According to PBE, ordered Sn0.125Si0.375Ge0.5 [P-4m2, No. 115] (+0.8% uniaxial strain along [001]) has a length of lattice vector a of 4.052 Å, a c of 11.60 Å, a D_calc of 4.301 g cm⁻³, an average distance from each atom to its closest neighbor of 2.470 Å, a minimum distance from Ge to its nearest neighbors of 2.443 Å and a maximum first-shell bond length around germanium of 2.624 Å.